First-principles data

formula	symmetry	case	theory	remark	directional harmonic mean hole mass ⟨1/m$_h$*⟩⁻¹ [m0]
C$_4$H$_{10}$Cl$_2$N$_{10}$Zn	C2/c	+1.2% (001) biaxial strain	r2SCAN+D3(BJ)	doubtful	8.601